First-principles data

Task: estimate the r2SCAN result for TlRbHgTe (F-43m).
Answer: hole effective mass mh* harmonically averaged over directions 1.075 m_e and median of the energy distribution of optical transitions 2.945 eV

Task: estimate the LDA (VWN) result for tetragonal NiAu2Si (I4/mmm, no. 139).
Answer: electronic density of states near the Fermi level (within about 0.2 eV) 0.568 states/eV per atom and mean Fermi velocity ⟨vF⟩ 5.277 10⁵ m/s

Task: estimate the r2SCAN result for rhombohedral SrCd3C4N8 (R-3m, no. 166) (remark: doubtful).
Answer: hole effective mass mh* harmonically averaged over directions 0.792 m_e

Task: estimate the HSE06 result for tetragonal Zr2Ag3 (P4/nmm, no. 129) (ε_biax = +2% in the (100) plane) (remark: doubtful).
Answer: energy relative to the unstrained structure 4.043 meV atom⁻¹

Task: estimate the rVV10 result for monoclinic Hg3As2I2 (C2/m, no. 12) (P = 2 GPa).
Answer: average volume per atom 30.5 Å^3/atom

Task: estimate the r2SCAN result for TiWN (Imma).
Answer: λ 0.485 and electronic mean free path ℓ at 300 K 4.504 nm

Task: estimate the Stillinger-Weber (force field) result for rhombohedral Cd4ZnS3Se2 (R3m, no. 160).
Answer: C44 34.78 GPa, VRH Poisson's ratio 0.247, longitudinal sound speed in the polycrystalline material 4.699 km s⁻¹, transverse elastic wave velocity in the polycrystal 2.723 km s⁻¹ and Debye temperature from elastic wave velocities 307.8 K

Task: estimate the r2SCAN result for rhombohedral BaAgZn2 (R-3m, no. 166).
Answer: in-plane ρ0 × λ (⊥ c) 12.42 10⁻¹⁶ Ω m² and (ρλ)_c 21.41 10⁻¹⁶ Ω m²

Q: What does HSE06 give for tetragonal AgHfPd2 (P4/mmm, no. 123)?
A: The electronic density of states near the Fermi level (within about 0.2 eV) is 0.257 states/eV per atom and the mean Fermi velocity ⟨vF⟩ is 8.215 10⁵ m/s.

Task: estimate the r2SCAN+D3(BJ)-ATM result for orthorhombic ZnBiI (Cmcm, no. 63) (uniaxial strain ε = +1.6% along [001]) (remark: doubtful: the gap is so narrow that the bands may be crossed or inverted).
Answer: calculated Eg^dir 0.077 eV

Q: What does LDA give for Ba2AuAgAs2 (Amm2)?
A: The average volume per atom is 25.9 Å^3/atom.

Task: estimate the HSE06+D3 result for orthorhombic antimony selenide (Pnma, no. 62) (ε_biax = -3% in the (010) plane).
Answer: calculated Eg^dir 1.312 eV and avg. in-plane stress (+ = tension) -1.386 GPa
In the lab, unstrained Sb2Se3 (Pnma) shows a smallest direct gap of 1.22 eV.

Q: What does HSE06 give for tetragonal InAlSn2 (P4/mmm, no. 123) (remark: doubtful: it relaxed to a cell whose proportions differ from the given one's by over 8%)?
A: The average volume per atom is 24.8 Å^3/atom.

Q: What does AM05 give for monoclinic Sr4RuN4 (C2/c, no. 15) (remark: doubtful: it includes the strain energy of another functional's geometry)?
A: The formation energy per atom is -0.71 eV/atom.

Q: What does PBEsol give for orthorhombic Ba2Ge3Sn (Pmm2, no. 25)?
A: The electronic density of states near the Fermi level (within about 0.2 eV) is 0.449 states/eV per atom, the free-carrier plasma energy averaged over all directions is 3.879 eV and the direction-averaged resistivity scaling figure of merit (ρ0λ) is 21.12 10⁻¹⁶ Ω m².

Q: What does HISS give for cubic W2Rh (Fd-3m, no. 227) (in the Cr2Rh lattice) (remark: without LO-TO splitting)?
A: The top zone-centre optical mode is 454 cm^-1.

Q: What does HSE06 give for cubic Zr2MoRh (Fm-3m, no. 225)?
A: The calculated energy band gap is 0.00 eV.

Task: estimate the PET-OMat-S (machine-learned potential) result for tetragonal CdSc2S4 (P-42m, no. 111).
Answer: C44 12.28 GPa, VRH Poisson's ratio 0.330, longitudinal sound speed in the polycrystalline material 3.759 km s⁻¹, transverse elastic wave velocity in the polycrystal 1.892 km s⁻¹ and Debye temperature from elastic wave velocities 210.1 K

Task: estimate the PBEsol result for InGaB3Sb5 (Cm).
Answer: electronic density of states near the Fermi level (within about 0.2 eV) 0.070 states/eV per atom

Q: What does MACE-MPA-0 (machine-learned potential) give for A15 Ta3Au (Pm-3n) (+1% uniaxial strain along [001])?
A: The lowest ω_opt(Γ) (< 0 if imaginary) is 52.70 cm^-1.

Q: What does PET-MAD-S 1.6 (machine-learned potential) give for orthorhombic NaCd2InSe2S2 (Fmm2, no. 42)?
A: The Hill shear modulus is 12.01 GPa, the aggregate Young's modulus Y (VRH) is 32.95 GPa, the maximum zone-centre vibrational frequency of the computational cell is 302.4 cm^-1, the NaCd2InS4–NaCd2InSe4 mixing energy (I-42m endmembers as reference) is 2.026 meV atom⁻¹, the VRH Poisson's ratio is 0.371 and the longitudinal sound speed in the polycrystalline material is 3.656 km s⁻¹.

Task: estimate the r2SCAN result for tetragonal Pb2TiNbO6 (P4/mmm, no. 123) (ε_biax = +1% in the (001) plane).
Answer: average volume per atom 13.0 Å^3/atom

Q: What does PBEsol give for YSbO3 (R3m)?
A: The bulk modulus B0 is 70 GPa.

Task: estimate the rVV10 result for trigonal Mo3S4Se2 (P3m1, no. 156) (in the Zr3S4Se2 lattice).
Answer: lowest ω_opt(Γ) (< 0 if imaginary) 12.67 cm^-1

Task: estimate the PET-OMAD-S+D3(BJ) (machine-learned potential) result for CuAlTe2 (Pm) (at 1 GPa) (remark: doubtful).
Answer: lowest ω_opt(Γ) (< 0 if imaginary) 38.89 cm^-1

Q: What does HSE06+D3(BJ) give for monoclinic CaThBr6 (C2/m, no. 12)?
A: The average volume per atom is 34.2 Å^3/atom.

Q: What does LDA give for LaRuZn (P-6m2)?
A: The calculated energy band gap is 0.00 eV.

Q: What does PBEsol give for CsRb2KS2 (P-4m2)?
A: The bulk modulus B0 is 18 GPa.

Task: estimate the MGGAC result for Ba3La2Y2O9 (R3).
Answer: conduction-band effective mass 0.64 m_e

Task: estimate the r2SCANh result for InGa3PAs3 (R3m).
Answer: calculated Eg^dir 1.015 eV

Task: estimate the M06-2X result for cubic K2LiAlH6 (Fm-3m, no. 225) (P = 4.5 GPa).
Answer: calculated Eg^dir 7.020 eV

Task: estimate the PBEsol result for rhombohedral rubidium hafnium chloride (R-3, no. 148).
Answer: average high-frequency dielectric constant 2.991, n∞ (orientational average) 1.730, birefringence Δn (ne − no) 0.000 and lowest ω_opt(Γ) (< 0 if imaginary) 13.29 cm^-1